Simulation summary

formula & space group & method & result \\
\hline
NaTaOCl4 & C2 & LDA+U & theoretical minimum direct band gap 2.599 eV \\
SnZn₃Se₃Te & P3m1, #156 & LDA & formation energy -0.44 eV per atom \\